First-principles data

We ran RPBE//r2SCAN+rVV10 on the reaction O-SiH2(NEt2)* + O → O-SiH(NEt2)* + OH (hydrogen abstraction by a radical; following O-H* + SiH2(NEt2)2 → O-SiH2(NEt2)* + HNEt2; the grafted Si is bonded to one O of the surface) on hydroxylated α-cristobalite SiO2(101) with 4.9 single silanols per nm² (1.63 nm² cell) (remark: not checked against measurements; a lower path may exist; a spin crossing wasn't calculated; the path was followed in a higher electronic state; the saddle may be that of another motion) and found that its activation energy with respect to the adsorbed reactant is -0.03 eV, its apparent activation energy (TS relative to the separated reactants) is 0.07 eV, its barrier for the back reaction of the adsorbed products is 6.15 eV and its maximum uphill energy along the full pathway through desorption, from any state to any later one is 5.41 eV.
We ran r2SCAN+rVV10 on an inhibitor layer of imidazole (bound by imidazole → C3H3N2* + H*, opening a bond of the surface) on amorphous Si3N4 with 4.3×10¹⁴ cm⁻² NH2 and 4.3×10¹⁴ cm⁻² NH (1.16 nm² cell) (remark: this method missed its lab check on layers' densities and losses; one more molecule would fit; one patch of a glass that a learned potential made; sensitive to the site; the slab has a lower form; this layer may not form) and found that its stepwise reaction energy per added molecule for a coverage increase from 0.9 to 1.7 molecules/nm² is -1.25 eV and its stepwise reaction energy per added molecule for a coverage increase from 1.7 to 2.6 molecules/nm² is -0.26 eV.
When Zn-covered Mo(110) surface (atomic Zn adlayer) (1.12 nm² cell) is calculated with RPBE//rev-vdW-DF2 (remark: not checked against measurements; lies above a mixture of thinner and denser layers in rev-vdW-DF2), the adsorption energy per adsorbate averaged over the adlayer, 2.7 per square nanometre, negative if bound is -1.18 eV, the adsorption energy per adsorbate averaged over the adlayer, 5.3 per square nanometre, negative if bound is -1.26 eV, the adsorption energy per adsorbate averaged over the adlayer, 8.0 per square nanometre, negative if bound is -1.31 eV and the adsorption energy per adsorbate averaged over the adlayer, 10.7 per square nanometre, negative if bound is -1.35 eV.
We ran r2SCAN on an O atom (bonded to 2 In and 2 Ga; 2.87 Å from the defect) at an O vacancy holding one H (charge +1; as H on metal; the missing O was bonded to 1 In and 2 Zn; nearest metals Zn at 1.8 Å, In at 2.2 Å, Zn at 2.3 Å, In at 2.8 Å and Ga at 3.1 Å) in melt-quenched amorphous InGaZnO4 (quench rate 270 K/ps) (remark: such values missed their lab check; a learned potential made the glass; includes a lasting rearrangement of the glass) and found that its ¹⁷O quadrupolar coupling constant C_Q is 3.64 MHz and its asymmetry ηQ of the quadrupole coupling tensor is 0.15.
When adsorbed HfCl4 on Si(110):H with every surface Si site bearing one H (coverage 0.80 per nm², intact) is calculated with HSE06-D3//r2SCAN+rVV10 (remark: not checked against measurements), the E_ads (negative for stable adsorption) is -0.53 eV.
We ran RPBE-D3//r2SCAN+rVV10 on aniline adsorbed on hydroxylated monoclinic HfO2(-111), with 2.3 terminal OH and 2.3 bridging OH per nm² (coverage 0.76 per nm², intact) (remark: not checked against measurements) and found that its E_ads (negative for stable adsorption) is -1.49 eV.
When a Br atom (in Br2Si; bonded to Si, and to Ru of the surface) of reacted SiBr4 (split into Br2Si (on O and Ru) and 2 × Br (on Ru)) on Ru(0001) surface with a 1/4 ML p(2×2) oxygen adlayer in hcp hollow sites (coverage 0.99 per nm²) is calculated with r2SCAN ΔSCF on r2SCAN+rVV10 geometries (remark: its lab check passed, but had no case like this; other products may be lower), the Br 3d5/2 binding energy (referenced to the Fermi level, calibrated to one measured line) is 68.88 eV.
We ran RPBE on Sb_6 on clean β-Mo2N(001) (lowest form found, unreacted with the surface) (remark: the same calculation in r2SCAN+rVV10 missed its lab check; a much lower form may have been missed) and found that its detachment energy of one atom to an isolated adatom is 0.72 eV.
We ran HSE06 on a substitutional arsenic impurity at the phosphorus site in zinc-blende AlP (with the pure elements as reservoirs) (remark: not checked against measurements) and found that its ΔHf (EF = E_VBM + Eg/2) is 0.29 eV, its lowest-formation-energy charge state at midgap is 0.00 e and its defect formation energy ΔHD,q (q = 0, EF = EV) is 0.29 eV.
When cation–anion co-doped tetragonal ZrO2 (P42/nmc) with La on 6.25% of cation sites and F on 3.12% of anion sites (stress-free, one quasi-random Zr30La2O62F2 cell) is calculated with r2SCAN+rVV10, the effective coordination number (ECN) of La is 7.8, the average bond distance of La to its bonded neighbors is 2.415 angstrom, the effective coordination number (ECN) of Zr is 6.6, the average bond distance of Zr to its bonded neighbors is 2.153 angstrom, the effective coordination number (ECN) of O is 3.3 and the average bond distance of O to its bonded neighbors is 2.161 angstrom.
We ran PBE0-D3(BJ)/SMD//B3LYP-D4 on the aqueous cleavage of the Si-N bond of Si(OH)2F-NHSiH3 (a cluster model of silicon nitride) by F⁻ (3 further explicit waters, etchant at 1 mol/L, associative path) (remark: this method missed its lab check) and found that its Gibbs free energy of association of the separated reactants into the reactant complex at 25 °C is 7.0 kJ/mol, its G(TS1) − G(separated reactants) for Si–F formation at 25 °C is 26.5 kJ/mol, its Gibbs energy change from the separated reactants to the first intermediate (adduct) at 25 °C is 5.0 kJ/mol, its Gibbs energy ΔG of transition state 2 (transfer of hydrogen) relative to the infinitely separated reactants at 25 °C is 52.7 kJ/mol, its free energy of intermediate 2 (an adduct) with respect to the isolated reactants at 25 °C is 48.4 kJ/mol and its ΔG(separated reactants → adduct IM3) at 25 °C is 33.2 kJ/mol.
We ran HSE06 on substitutional F at the O site in a-InGaZnO with In:Ga:Zn = 2:2:1 (at an O site originally bonded to In at 2.12 Å, Zn at 2.13 Å, In at 2.19 Å, In at 2.25 Å, Fermi level at the conduction band minimum, against ½F2 and ½O2) (remark: a learned potential made the glass; not checked against measurements; one site in one model) and found that its energy of formation for charge state +1 is -1.49 eV.